r²SCAN ΔSCF on r²SCAN+rVV10 geometries gives an O atom (in CH4AlO; bonded to H and Al; accepting an H bond from O) of the adsorbed product of the step O-AlMe2* + H2O → O-AlMe(OH)* + CH4 (earlier: AlMe3 monomer binds at O-H and loses Me as CH4) on (101) surface of α-cristobalite SiO$_{2}$ with a single-silanol density of 4.9 nm⁻² (0.61 nm⁻² coverage) (remark: its lab check passed, but had no case like this; the product may have lower forms) an O 1s binding energy (referenced to the vacuum level of the adsorbate-free surface, calibrated to one measured line) of 537.72 eV, an O 1s binding energy shift relative to the substrate peak of -0.25 eV, an O 1s core-level shift excluding final-state screening, relative to the same line of the substrate of -0.81 eV and a core-hole screening contribution to the O 1s BE shift relative to the substrate signal of 0.56 eV.